Crystal	Space group	Case	Method	Result
Ca2Sn3O8	P63mc, no. 186	Sn-119 Moessbauer spectrometry	r²SCAN	isomeric shift of Sn referred to CaSnO3 or SnO2 0.24 mm/s; Sn quadrupole splitting -1.12 mm/s; electric field gradient (EFG) Vzz at tin nuclei 13.4 ×10²¹ V/m²; tin electric field gradient (EFG) asymmetry parameter 0.07
Ca2CdSnBr8	P2/m, no. 10	Sn-119 Moessbauer spectrometry	r²SCAN+rVV10	isomeric shift of Sn referred to CaSnO3 or SnO2 4.27 mm/s; Sn quadrupole splitting 0.19 mm/s; electric field gradient (EFG) Vzz at tin nuclei -2.20 ×10²¹ V/m²; tin electric field gradient (EFG) asymmetry parameter 0.47
Y8Sn3BiTe4	R-3m	119Sn Mössbauer spectrum	r²SCAN+rVV10	isomeric shift of Sn referred to CaSnO3 or SnO2 1.86 mm/s; Sn quadrupole splitting -0.11 mm/s; electric field gradient (EFG) Vzz at tin nuclei 1.33 ×10²¹ V/m²; tin electric field gradient (EFG) asymmetry parameter 0.04
ZrSnTe	I4/mmm, no. 139	Sn-119 Moessbauer spectrometry	r²SCAN	isomeric shift of Sn referred to CaSnO3 or SnO2 1.87 mm/s; Sn quadrupole splitting 1.55 mm/s; electric field gradient (EFG) Vzz at tin nuclei -18.2 ×10²¹ V/m²; tin electric field gradient (EFG) asymmetry parameter 0.41
Pd12Au3Sn	P4/mmm, no. 123	Sn-119 Moessbauer spectrometry	r²SCAN	isomeric shift of Sn referred to CaSnO3 or SnO2 1.47 mm/s; Sn quadrupole splitting 0.29 mm/s; electric field gradient (EFG) Vzz at tin nuclei -3.47 ×10²¹ V/m²; tin electric field gradient (EFG) asymmetry parameter 0.00
BiCoSnO5	C2/c, no. 15	Sn-119 Moessbauer spectrometry	r²SCAN	isomeric shift of Sn referred to CaSnO3 or SnO2 0.15 mm/s; Sn quadrupole splitting -0.75 mm/s; electric field gradient (EFG) Vzz at tin nuclei 8.64 ×10²¹ V/m²; tin electric field gradient (EFG) asymmetry parameter 0.51
LaBiSnO6	P-31c, no. 163	Sn-119 Moessbauer spectrometry	r²SCAN	isomeric shift of Sn referred to CaSnO3 or SnO2 0.16 mm/s; Sn quadrupole splitting -0.30 mm/s; electric field gradient (EFG) Vzz at tin nuclei 3.65 ×10²¹ V/m²; tin electric field gradient (EFG) asymmetry parameter 0.00
Y2NiSn	P21/m, no. 11	Sn-119 Moessbauer spectrometry	r²SCAN	isomeric shift of Sn referred to CaSnO3 or SnO2 1.79 mm/s; Sn quadrupole splitting 0.49 mm/s; electric field gradient (EFG) Vzz at tin nuclei -5.83 ×10²¹ V/m²; tin electric field gradient (EFG) asymmetry parameter 0.29
Ca5Sn	Cmmm, no. 65	Sn-119 Moessbauer spectrometry	r²SCAN	isomeric shift of Sn referred to CaSnO3 or SnO2 1.82 mm/s; Sn quadrupole splitting 0.45 mm/s; electric field gradient (EFG) Vzz at tin nuclei -5.45 ×10²¹ V/m²; tin electric field gradient (EFG) asymmetry parameter 0.08
Au3In2Sn	Immm	119Sn Mössbauer spectrum	r²SCAN	isomeric shift of Sn referred to CaSnO3 or SnO2 2.38 mm/s; Sn quadrupole splitting 0.25 mm/s; electric field gradient (EFG) Vzz at tin nuclei -2.67 ×10²¹ V/m²; tin electric field gradient (EFG) asymmetry parameter 0.91
Ba6RhSn2	P21/c, no. 14	Sn-119 Moessbauer spectrometry	r²SCAN	isomeric shift of Sn referred to CaSnO3 or SnO2 2.00 mm/s; Sn quadrupole splitting -0.39 mm/s; electric field gradient (EFG) Vzz at tin nuclei 4.41 ×10²¹ V/m²; tin electric field gradient (EFG) asymmetry parameter 0.69
LaInSnGe	Pmmm	119Sn Mössbauer spectrum	r²SCAN	isomeric shift of Sn referred to CaSnO3 or SnO2 2.39 mm/s; Sn quadrupole splitting -1.47 mm/s; electric field gradient (EFG) Vzz at tin nuclei 17.2 ×10²¹ V/m²; tin electric field gradient (EFG) asymmetry parameter 0.43
Mg5Pd2Sn2	Cmce	119Sn Mössbauer spectrum	r²SCAN	isomeric shift of Sn referred to CaSnO3 or SnO2 2.42 mm/s; Sn quadrupole splitting 1.27 mm/s; electric field gradient (EFG) Vzz at tin nuclei -15.1 ×10²¹ V/m²; tin electric field gradient (EFG) asymmetry parameter 0.31
RuIrZnSn	F-43m, no. 216	Sn-119 Moessbauer spectrometry	r²SCAN	isomeric shift of Sn referred to CaSnO3 or SnO2 1.08 mm/s; Sn quadrupole splitting 0.00 mm/s
Ca6Sn2NCl	Fm-3m	119Sn Mössbauer spectrum	r²SCAN+rVV10	isomeric shift of Sn referred to CaSnO3 or SnO2 1.71 mm/s; Sn quadrupole splitting 0.00 mm/s
MgSnP14	Pnma, no. 62	Sn-119 Moessbauer spectrometry	r²SCAN	isomeric shift of Sn referred to CaSnO3 or SnO2 3.24 mm/s; Sn quadrupole splitting 1.71 mm/s; electric field gradient (EFG) Vzz at tin nuclei -20.6 ×10²¹ V/m²; tin electric field gradient (EFG) asymmetry parameter 0.09
BaMg2Sn2	I4/mmm, no. 139	Sn-119 Moessbauer spectrometry	r²SCAN	isomeric shift of Sn referred to CaSnO3 or SnO2 1.89 mm/s; Sn quadrupole splitting -1.51 mm/s; electric field gradient (EFG) Vzz at tin nuclei 18.2 ×10²¹ V/m²; tin electric field gradient (EFG) asymmetry parameter 0.00
In10GaSn4	I4/m, no. 87	Sn-119 Moessbauer spectrometry	r²SCAN	isomeric shift of Sn referred to CaSnO3 or SnO2 2.30 mm/s; Sn quadrupole splitting 0.10 mm/s; electric field gradient (EFG) Vzz at tin nuclei -1.21 ×10²¹ V/m²; tin electric field gradient (EFG) asymmetry parameter 0.10
Li2SrSnO4	I-42m, no. 121	Sn-119 Moessbauer spectrometry	r²SCAN	isomeric shift of Sn referred to CaSnO3 or SnO2 0.59 mm/s; Sn quadrupole splitting 0.02 mm/s; electric field gradient (EFG) Vzz at tin nuclei -0.26 ×10²¹ V/m²; tin electric field gradient (EFG) asymmetry parameter 0.00
CaMgPtSn	Cmc21	119Sn Mössbauer spectrum	r²SCAN	isomeric shift of Sn referred to CaSnO3 or SnO2 1.69 mm/s; Sn quadrupole splitting 0.42 mm/s; electric field gradient (EFG) Vzz at tin nuclei -4.62 ×10²¹ V/m²; tin electric field gradient (EFG) asymmetry parameter 0.83
Sr2Au6GaSn	Pmmn, no. 59	Sn-119 Moessbauer spectrometry	r²SCAN	isomeric shift of Sn referred to CaSnO3 or SnO2 1.82 mm/s; Sn quadrupole splitting -0.75 mm/s; electric field gradient (EFG) Vzz at tin nuclei 8.02 ×10²¹ V/m²; tin electric field gradient (EFG) asymmetry parameter 0.93
SrSn2	P-3m1, no. 164	Sn-119 Moessbauer spectrometry	r²SCAN	isomeric shift of Sn referred to CaSnO3 or SnO2 2.11 mm/s; Sn quadrupole splitting 0.62 mm/s; electric field gradient (EFG) Vzz at tin nuclei -7.52 ×10²¹ V/m²; tin electric field gradient (EFG) asymmetry parameter 0.00
Na4SnSe4	P-421c, no. 114	Sn-119 Moessbauer spectrometry	r²SCAN+rVV10	isomeric shift of Sn referred to CaSnO3 or SnO2 1.48 mm/s; Sn quadrupole splitting -0.22 mm/s; electric field gradient (EFG) Vzz at tin nuclei 2.66 ×10²¹ V/m²; tin electric field gradient (EFG) asymmetry parameter 0.00
Ba3Sn2Sb2	C2/m	119Sn Mössbauer spectrum	r²SCAN+rVV10	isomeric shift of Sn referred to CaSnO3 or SnO2 2.20 mm/s; Sn quadrupole splitting 1.10 mm/s; electric field gradient (EFG) Vzz at tin nuclei -12.9 ×10²¹ V/m²; tin electric field gradient (EFG) asymmetry parameter 0.43
SnP	P4/mmm, no. 123	Sn-119 Moessbauer spectrometry	r²SCAN	isomeric shift of Sn referred to CaSnO3 or SnO2 2.44 mm/s; Sn quadrupole splitting 1.36 mm/s; electric field gradient (EFG) Vzz at tin nuclei -16.5 ×10²¹ V/m²; tin electric field gradient (EFG) asymmetry parameter 0.00
Ni9GaSn2	P4/mmm, no. 123	Sn-119 Moessbauer spectrometry	r²SCAN	isomeric shift of Sn referred to CaSnO3 or SnO2 1.41 mm/s; Sn quadrupole splitting -0.11 mm/s; electric field gradient (EFG) Vzz at tin nuclei 1.31 ×10²¹ V/m²; tin electric field gradient (EFG) asymmetry parameter 0.00
Au3Sn2Ge	Cmc21, no. 36	Sn-119 Moessbauer spectrometry	r²SCAN	isomeric shift of Sn referred to CaSnO3 or SnO2 2.39 mm/s; Sn quadrupole splitting 0.64 mm/s; electric field gradient (EFG) Vzz at tin nuclei 6.68 ×10²¹ V/m²; tin electric field gradient (EFG) asymmetry parameter 0.98
Zr7Sn	Fm-3m, no. 225	Sn-119 Moessbauer spectrometry	r²SCAN	isomeric shift of Sn referred to CaSnO3 or SnO2 1.50 mm/s; Sn quadrupole splitting 0.00 mm/s
ScNbSnC	P63mc, no. 186	Sn-119 Moessbauer spectrometry	r²SCAN	isomeric shift of Sn referred to CaSnO3 or SnO2 2.08 mm/s; Sn quadrupole splitting 2.56 mm/s; electric field gradient (EFG) Vzz at tin nuclei -30.9 ×10²¹ V/m²; tin electric field gradient (EFG) asymmetry parameter 0.00
La2Cu4SnGe3	P-4m2, no. 115	Sn-119 Moessbauer spectrometry	r²SCAN	isomeric shift of Sn referred to CaSnO3 or SnO2 1.92 mm/s; Sn quadrupole splitting 1.73 mm/s; electric field gradient (EFG) Vzz at tin nuclei -20.8 ×10²¹ V/m²; tin electric field gradient (EFG) asymmetry parameter 0.00
La6Au5Sn	Cmmm	119Sn Mössbauer spectrum	r²SCAN	isomeric shift of Sn referred to CaSnO3 or SnO2 2.04 mm/s; Sn quadrupole splitting 0.33 mm/s; electric field gradient (EFG) Vzz at tin nuclei -3.90 ×10²¹ V/m²; tin electric field gradient (EFG) asymmetry parameter 0.37
BaSrSnO4	Cmcm, no. 63	Sn-119 Moessbauer spectrometry	r²SCAN	isomeric shift of Sn referred to CaSnO3 or SnO2 0.14 mm/s; Sn quadrupole splitting 0.65 mm/s; electric field gradient (EFG) Vzz at tin nuclei -7.79 ×10²¹ V/m²; tin electric field gradient (EFG) asymmetry parameter 0.01